Calculations on the gas-phase dissociative ionization e⁻ + GeH3(NEtMe) → GeH3⁺ + NEtMe + 2 e⁻ with r2SCAN-D4//ωB97X-D3(BJ) (remark: not checked against measurements) yield a 0 K thermochemical limit for the reaction of 10.84 eV.

Calculations on the gas-phase electron-impact dissociative ionization ScI2(OH) + e⁻ → OH⁺ + ScI2 + 2e⁻ with B2GP-PLYP-D3(BJ)//ωB97X-D3(BJ) (remark: not checked against measurements) yield a 0 K thermochemical limit for the reaction of 18.50 eV.

With CCSD(T)//ωB97X-D3(BJ), we obtain for the process e⁻ + Rh(SiH3) → Rh⁻ + SiH3 (DEA, gas phase) (remark: not checked against measurements; an atom's spin-orbit lowering may be too small) a 0 K thermochemical limit for the reaction of 1.71 eV.

With ωB97M-V//ωB97X-D3(BJ), we obtain for the electron-attachment-induced fragmentation of an isolated W(CO)(PH3) molecule into isomerized W(PH3)⁻ and CO (remark: not checked against measurements) a 0 K thermochemical limit for the reaction of -0.81 eV.

With ωB97M-V//ωB97X-D3(BJ), we obtain for the gas-phase dissociative electron attachment e⁻ + InMe2(NH2) → InMe(NH2) + CH3⁻ (remark: not checked against measurements) a 0 K thermochemical limit for the reaction of 2.72 eV.

With r2SCAN-D4//ωB97X-D3(BJ), we obtain for the gas-phase dissociative electron attachment e⁻ + V(NEtMe)2 → V(NEtMe)⁻ + NEtMe (remark: not checked against measurements) a 0 K thermochemical limit for the reaction of 2.66 eV.

Calculations on the process e⁻ + Ru(C2H4) → Ru⁻ + C2H4 (DEA, gas phase) with ωB97M-V//ωB97X-D3(BJ) (remark: not checked against measurements; an atom's spin-orbit lowering may be too small) yield a 0 K thermochemical limit for the reaction of 0.61 eV.

With B2GP-PLYP-D3(BJ)//ωB97X-D3(BJ), we obtain for the reaction HfCl(OH)2(g) + e⁻ → HfCl(OH)(g) + OH⁻(g) (remark: not checked against measurements; the spin-orbit correction may lower a closed shell slightly too much) a 0 K thermochemical limit for the reaction of 3.83 eV.

With B2GP-PLYP-D3(BJ)//ωB97X-D3(BJ), we obtain for the electron-induced loss of a singly charged iodine cation from gas-phase HfI4 leaving neutral HfI3 and 2 free electrons (remark: not checked against measurements; includes a large, rough spin-orbit shift) a 0 K thermochemical limit for the reaction of 14.17 eV.

Calculations on the gas-phase dissociative electron attachment e⁻ + Ru(cod) → Ru⁻ + cod (cod: 1,5-cyclooctadiene) with PBE0-D3(BJ)//ωB97X-D3(BJ) (remark: not checked against measurements; an atom's spin-orbit lowering may be too small) yield a 0 K thermochemical limit for the reaction of 2.23 eV.

With ωB97M-V//ωB97X-D3(BJ), we obtain for the gas-phase dissociative electron attachment e⁻ + 1,4-C6H4F2 → C6H3F2⁻ (SMILES Fc1[c]cc(F)cc1) + H (parent molecule: 1,4-difluorobenzene) (remark: not checked against measurements) a 0 K thermochemical limit for the reaction of 2.90 eV.

With B2GP-PLYP-D3(BJ)//ωB97X-D3(BJ), we obtain for the electron-induced loss of a singly charged chlorine cation from gas-phase NbCl5(PH3) leaving neutral NbCl4(PH3) and 2 free electrons (remark: not checked against measurements) a 0 K thermochemical limit for the reaction of 15.95 eV.

With PBE0-D3(BJ)//ωB97X-D3(BJ), we obtain for the gas-phase dissociative ionization e⁻ + InMe2(SiCl3) → InMe(SiCl3)⁺ + CH3 + 2 e⁻ (remark: not checked against measurements) a 0 K thermochemical limit for the reaction of 8.89 eV.

With B2GP-PLYP-D3(BJ)//ωB97X-D3(BJ), we obtain for the gas-phase DI channel e⁻ + TiBr2 → 2e⁻ + TiBr⁺ + Br (remark: not checked against measurements) a 0 K thermochemical limit for the reaction of 11.37 eV.

Calculations on the gas-phase dissociative ionization e⁻ + ZrEtCl2 → ZrEtCl⁺ + Cl + 2 e⁻ with CCSD(T)//ωB97X-D3(BJ) (remark: not checked against measurements) yield a 0 K thermochemical limit for the reaction of 11.74 eV.

With PBE0-D3(BJ)//ωB97X-D3(BJ), we obtain for the gas-phase ion-pair formation e⁻ + InF3(thf) → InF3⁻ + THF⁺ + e⁻ (thf: tetrahydrofuran) (remark: not checked against measurements) a 0 K thermochemical limit for the reaction of 7.84 eV.

With ωB97M-V//ωB97X-D3(BJ), we obtain for the gas-phase dissociative electron attachment e⁻ + Ir(dmae) → Ir⁻ + dmae (dmae: 2-dimethylaminoethoxo) (remark: not checked against measurements) a 0 K thermochemical limit for the reaction of 1.95 eV.

With PBE0-D3(BJ)//ωB97X-D3(BJ), we obtain for the gas-phase dissociative ionization e⁻ + Ge(NH2) → Ge⁺ + NH2 + 2 e⁻ (remark: not checked against measurements) a 0 K thermochemical limit for the reaction of 11.43 eV.

Calculations on the gas-phase dissociative electron attachment e⁻ + CH2(SiMe3)2 → (CH3)3SiCH2Si(CH2)(CH3)2⁻ + H (parent molecule: bis(trimethylsilyl)methane) with PBE0-D3(BJ)//ωB97X-D3(BJ) (remark: not checked against measurements) yield a 0 K thermochemical limit for the reaction of 3.24 eV.

With r2SCAN-D4//ωB97X-D3(BJ), we obtain for the gas-phase ion-pair formation e⁻ + TeCl(NHMe) → Te(NHMe)⁺ + Cl⁻ + e⁻ (remark: not checked against measurements; a ground state's spin is unsure) a 0 K thermochemical limit for the reaction of 6.93 eV.

Calculations on dissociative electron capture by gaseous CHI3 to give CHI2⁻ and atomic iodine with B2GP-PLYP-D3(BJ)//ωB97X-D3(BJ) (remark: not checked against measurements) yield a 0 K thermochemical limit for the reaction of 0.10 eV.

Calculations on the electron-induced loss of a singly charged fluorine cation from gas-phase MoOF leaving neutral MoO and 2 free electrons with ωB97M-V//ωB97X-D3(BJ) (remark: not checked against measurements) yield a 0 K thermochemical limit for the reaction of 23.44 eV.

Calculations on the gas-phase dissociative electron attachment e⁻ + Ge(CH2tBu)Cl3 → Ge(CH2tBu)Cl2⁻ + Cl with B2GP-PLYP-D3(BJ)//ωB97X-D3(BJ) (remark: not checked against measurements) yield a 0 K thermochemical limit for the reaction of 1.13 eV.

With r2SCAN-D4//ωB97X-D3(BJ), we obtain for the gas-phase DI channel e⁻ + SiHF → 2e⁻ + SiF⁺ + H (remark: not checked against measurements) a 0 K thermochemical limit for the reaction of 10.58 eV.